Computed values

PBEsol gives substitutional Ta on the Zr site in Al3Hf2Zr2 (space group P6/mmm, #191) (1/12 substitution) a density of states within about 0.4 eV of the Fermi level of 0.583 states/eV per atom. OFR2 gives VNi (space group Pnma) a density of states within about 0.4 eV of the Fermi level of 1.021 states/eV per atom. AM05 gives CaIrP (space group P2_13, #198) a density of states within about 0.4 eV of the Fermi level of 0.250 states/eV per atom. HISS gives a neutral missing P atom (next to 2 Nb, 3 Ta and 1 W) in NbP6Ta4W (space group Imm2, #44) (36 atoms/cell) a density of states within about 0.4 eV of the Fermi level of 0.239 states/eV per atom.